DFT results

crystal, space group, theory, bulk modulus [GPa]
Sc₃ZrTiN₅, "I4mm, no. 107", GGA-PBEsol, 240
Ca2AlZr3N4, P63/mmc, r²SCAN, 134